compound & system & functional & remark & net Rh gain per ALD cycle at a substrate temperature of 100 °C [atoms/nm²] & net Rh gain per ALD cycle at a substrate temperature of 200 °C [atoms/nm²] & net Rh gain per ALD cycle at a substrate temperature of 300 °C [atoms/nm²] & net Rh gain per ALD cycle at a substrate temperature of 400 °C [atoms/nm²] \\
\hline
thermal ALD of rhodium on the (211) surface of Rh from (methylcyclopentadienyl)(1,3-cyclohexadiene)rhodium and then CH$_3$OH & doses: 10 Pa for 2 s then 100 Pa for 10 s, with 5 s purges, chd: 1,3-cyclohexadiene & a mean-field microkinetic model on r²SCAN+rVV10//rev-vdW-DF2 (worse than guessing on published processes) & this model missed its lab check; every site acts as a step edge in the model; the precursor already loosens a ligand as it lands; the model has no sink for the precursor's carbon, so any that stays limits growth; the slab's lower magnetic state isn't used; no growth of Rh, with solid C favoured; that may be false, as this functional puts deposition too far uphill & 0.00 & 0.00 & 0.00 & 0.00 \\